Computed values

formula  symmetry  system  functional  remark  result
Mg2GaSbN4  Pmn21  -  r2SCAN  -  theoretical density 4.789 g/cm³; mean distance to the closest neighbouring atom 1.988 Å; cell parameter a 6.550 Å; cell length b 5.871 Å; lattice parameter c 5.340 Å; mean bond length at the Ga site for 4-fold coordination 1.963 Å
ScZr4Tl  Cmmm  -  r2SCAN  -  enthalpy of formation -0.13 eV atom⁻¹
ditungsten nitride (W2N)  P63/mmc  -0.8% biaxial strain parallel to (0001)  HSE06  -  wavenumber of the lowest-lying optical phonon at the Brillouin zone centre (negative if imaginary) 54.72 cm^-1
ordered Sn0.25Ge0.75S0.5Se0.5  R3m  -  r2SCAN  doubtful: it relaxed to a cell whose proportions differ from the given one's by over 8%  static relative permittivity 37.1
Cs2AgCl7  I4/mmm  -  r2SCAN  -  mean atomic volume 31.2 A^3/atom
PdRuF6  R-3  +1% biaxial strain parallel to (0001)  PBEsol  doubtful: a reported test of magnetic order or of stability may not show what is said of it  maximum site-projected spin moment 1.057 Bohr magnetons
Sn2CN4  Aea2  uniaxial strain ε = +1.2% along [001]  PBEsol  -  mean atomic volume 19.2 A^3/atom
Cs2K2Mg4Sb3As  I4mm  -  PET-OMat-S+D3(BJ) (machine-learned potential)  -  mean atomic volume 32.2 A^3/atom